When the gas-phase protolysis MoH2Cp2 + HCl → MoHCp2Cl + H2 is calculated with transition-state theory with Eckart tunneling on r²SCAN-D4//ωB97X-D3(BJ) (remark: the same calculation in ωB97M-V missed its lab check on rates), the common logarithm of the high-pressure limiting rate coefficient in cm³ molecule⁻¹ s⁻¹ at 100 °C is -26.6, the common logarithm of the high-pressure limiting rate coefficient in cm³ molecule⁻¹ s⁻¹ at 200 °C is -23.6, the common logarithm of the high-pressure limiting rate coefficient in cm³ molecule⁻¹ s⁻¹ at 300 °C is -21.6 and the common logarithm of the high-pressure limiting rate coefficient in cm³ molecule⁻¹ s⁻¹ at 400 °C is -20.2. When the gas-phase protolysis Ru(C2H5)Cp(CO)2 + CH3CH(CH3)OH → Ru(CH3CH(CH3)O)Cp(CO)2 + C2H6 is calculated with transition-state theory with Eckart tunneling on r²SCAN-D4//ωB97X-D3(BJ) (remark: the same calculation in ωB97M-V missed its lab check on rates), the common logarithm of the high-pressure limiting rate coefficient in cm³ molecule⁻¹ s⁻¹ at 100 °C is -41.1, the common logarithm of the high-pressure limiting rate coefficient in cm³ molecule⁻¹ s⁻¹ at 200 °C is -35.9, the common logarithm of the high-pressure limiting rate coefficient in cm³ molecule⁻¹ s⁻¹ at 300 °C is -32.4 and the common logarithm of the high-pressure limiting rate coefficient in cm³ molecule⁻¹ s⁻¹ at 400 °C is -29.9. We ran transition-state theory with Eckart tunneling on PW6B95-D3(BJ)//ωB97X-D3(BJ) on the bimolecular gas-phase exchange SiHCl₃ + SiH₃N(CH₃)₂ → SiHCl₂N(CH₃)₂ + SiH₃Cl (remark: not checked against measurements; part of the path wasn't followed, so the barrier may be higher) and found that its common logarithm of the high-pressure limiting rate coefficient in cm³ molecule⁻¹ s⁻¹ at 100 °C is -22.9, its common logarithm of the high-pressure limiting rate coefficient in cm³ molecule⁻¹ s⁻¹ at 200 °C is -21.4, its common logarithm of the high-pressure limiting rate coefficient in cm³ molecule⁻¹ s⁻¹ at 300 °C is -20.4 and its common logarithm of the high-pressure limiting rate coefficient in cm³ molecule⁻¹ s⁻¹ at 400 °C is -19.7. When the gas-phase reaction HfCp2Cl2 + SiH3OH → Hf(OSiH3)Cp2Cl + HCl (second reactant: a molecular model of a lone silanol, in its smallest model; surface modeled: silica) is calculated with transition-state theory with Eckart tunneling on ωB97M-V//ωB97X-D3(BJ) (remark: not checked against measurements), the common logarithm of the high-pressure limiting rate coefficient in cm³ molecule⁻¹ s⁻¹ at 100 °C is -16.1, the common logarithm of the high-pressure limiting rate coefficient in cm³ molecule⁻¹ s⁻¹ at 200 °C is -15.9, the common logarithm of the high-pressure limiting rate coefficient in cm³ molecule⁻¹ s⁻¹ at 300 °C is -15.8 and the common logarithm of the high-pressure limiting rate coefficient in cm³ molecule⁻¹ s⁻¹ at 400 °C is -15.6. When the formation of IrH(Me-amd)(NH₂)(CO)₂ from Ir(Me-amd)(CO)₂ and NH₃ by gas-phase oxidative addition (Me-amd: N,N'-dimethylacetamidinate) is calculated with transition-state theory with Eckart tunneling on ωB97M-V//ωB97X-D3(BJ) (remark: this method missed its lab check on rates; may be far slower at low pressure), the common logarithm of the high-pressure limiting rate coefficient in cm³ molecule⁻¹ s⁻¹ at 100 °C is -34.5, the common logarithm of the high-pressure limiting rate coefficient in cm³ molecule⁻¹ s⁻¹ at 200 °C is -30.2, the common logarithm of the high-pressure limiting rate coefficient in cm³ molecule⁻¹ s⁻¹ at 300 °C is -27.3 and the common logarithm of the high-pressure limiting rate coefficient in cm³ molecule⁻¹ s⁻¹ at 400 °C is -25.2. When the gas-phase reaction SiCl3(CH2CH2CH3) + cyclo[OSiH2OSiH2] → SiCl2(CH2CH2CH3)(OSiH2OSiH2Cl) (second reactant: a molecular model of a siloxane ring of two Si; surface modeled: silica) is calculated with transition-state theory with Eckart tunneling on PW6B95-D3(BJ)//ωB97X-D3(BJ) (remark: not checked against measurements), the common logarithm of the high-pressure limiting rate coefficient in cm³ molecule⁻¹ s⁻¹ at 100 °C is -19.8, the common logarithm of the high-pressure limiting rate coefficient in cm³ molecule⁻¹ s⁻¹ at 200 °C is -18.9, the common logarithm of the high-pressure limiting rate coefficient in cm³ molecule⁻¹ s⁻¹ at 300 °C is -18.3 and the common logarithm of the high-pressure limiting rate coefficient in cm³ molecule⁻¹ s⁻¹ at 400 °C is -17.8. When the gas-phase oxidative addition Co(CO)2(NO) + CH3OH → CoH(CH3O)(CO)2(NO) is calculated with transition-state theory with Eckart tunneling on PW6B95-D3(BJ)//ωB97X-D3(BJ) (remark: the same calculation in ωB97M-V missed its lab check on rates; spin-contaminated; may be far slower at low pressure), the common logarithm of the high-pressure limiting rate coefficient in cm³ molecule⁻¹ s⁻¹ at 100 °C is -34.5, the common logarithm of the high-pressure limiting rate coefficient in cm³ molecule⁻¹ s⁻¹ at 200 °C is -30.3, the common logarithm of the high-pressure limiting rate coefficient in cm³ molecule⁻¹ s⁻¹ at 300 °C is -27.5 and the common logarithm of the high-pressure limiting rate coefficient in cm³ molecule⁻¹ s⁻¹ at 400 °C is -25.5. We ran transition-state theory with Eckart tunneling on ωB97M-V//ωB97X-D3(BJ) on the gas-phase reaction NH3 + Si(OCH3)(OSiH3)3 → Si(OH)(OSiH3)3 + CH3NH2 (second reactant: a molecular model of a methoxy group; surface modeled: silica) (remark: not checked against measurements) and found that its common logarithm of the high-pressure limiting rate coefficient in cm³ molecule⁻¹ s⁻¹ at 100 °C is -54.8, its common logarithm of the high-pressure limiting rate coefficient in cm³ molecule⁻¹ s⁻¹ at 200 °C is -46.1, its common logarithm of the high-pressure limiting rate coefficient in cm³ molecule⁻¹ s⁻¹ at 300 °C is -40.5 and its common logarithm of the high-pressure limiting rate coefficient in cm³ molecule⁻¹ s⁻¹ at 400 °C is -36.4. We ran transition-state theory with Eckart tunneling on r²SCAN-D4//ωB97X-D3(BJ) on the gas-phase silylation CoCp2 + SiH4 → Co(SiH3)Cp + CpH (remark: not checked against measurements; part of the path wasn't followed, so the barrier may be higher; needs a change of spin, so may be far slower) and found that its log10 reaction rate constant at 100 °C in the infinite-pressure limit (spin-doublet route, k in cm³ molecule⁻¹ s⁻¹) is -31.3, its log10 reaction rate constant at 200 °C in the infinite-pressure limit (spin-doublet route, k in cm³ molecule⁻¹ s⁻¹) is -25.9, its log10 reaction rate constant at 300 °C in the infinite-pressure limit (spin-doublet route, k in cm³ molecule⁻¹ s⁻¹) is -22.5 and its log10 reaction rate constant at 400 °C in the infinite-pressure limit (spin-doublet route, k in cm³ molecule⁻¹ s⁻¹) is -20.5. We ran transition-state theory with Eckart tunneling on PBE0-D3(BJ)//ωB97X-D3(BJ) on the gas-phase oxidative addition Pt(CH3)2(CO)2 + NH3 → PtH(CH3)2(NH2)(CO)2 (remark: the same calculation in ωB97M-V missed its lab check on rates; may be far slower at low pressure) and found that its common logarithm of the high-pressure limiting rate coefficient in cm³ molecule⁻¹ s⁻¹ at 100 °C is -50.8, its common logarithm of the high-pressure limiting rate coefficient in cm³ molecule⁻¹ s⁻¹ at 200 °C is -43.0, its common logarithm of the high-pressure limiting rate coefficient in cm³ molecule⁻¹ s⁻¹ at 300 °C is -37.8 and its common logarithm of the high-pressure limiting rate coefficient in cm³ molecule⁻¹ s⁻¹ at 400 °C is -34.1. When the gas-phase reaction MoCl5 + cyclo[NHSiH2NHSiH2] → Mo(cyclo[NSiH2NHSiH2])Cl4 + HCl (second reactant: a molecular model of a silazane ring of two Si; surface modeled: silicon nitride) is calculated with transition-state theory with Eckart tunneling on ωB97M-V//ωB97X-D3(BJ) (remark: not checked against measurements; a structure keeps a stray imaginary mode), the common logarithm of the high-pressure limiting rate coefficient in cm³ molecule⁻¹ s⁻¹ at 100 °C is -14.8, the common logarithm of the high-pressure limiting rate coefficient in cm³ molecule⁻¹ s⁻¹ at 200 °C is -15.0, the common logarithm of the high-pressure limiting rate coefficient in cm³ molecule⁻¹ s⁻¹ at 300 °C is -15.0 and the common logarithm of the high-pressure limiting rate coefficient in cm³ molecule⁻¹ s⁻¹ at 400 °C is -15.0. When the bimolecular gas-phase exchange Ga(CH₃)₃ + SiCl₄ → Ga(CH₃)₂Cl + SiCl₃CH₃ is calculated with transition-state theory with Eckart tunneling on CCSD(T)//ωB97X-D3(BJ) (remark: not checked against measurements; its basis overbinds saddles with such heavy atoms, so the barrier is probably too low), the common logarithm of the high-pressure limiting rate coefficient in cm³ molecule⁻¹ s⁻¹ at 100 °C is -30.9, the common logarithm of the high-pressure limiting rate coefficient in cm³ molecule⁻¹ s⁻¹ at 200 °C is -27.6, the common logarithm of the high-pressure limiting rate coefficient in cm³ molecule⁻¹ s⁻¹ at 300 °C is -25.3 and the common logarithm of the high-pressure limiting rate coefficient in cm³ molecule⁻¹ s⁻¹ at 400 °C is -23.7.